Simulation summary

Ge5Te4Se (C2/m) / r2SCAN+rVV10 / VBM-referenced center of mass of the occupied Te 5p partial DOS -3.43 eV / occupation n_4p per Se atom 4.3 / VBM-referenced center of mass of the occupied Se 4p partial DOS -3.60 eV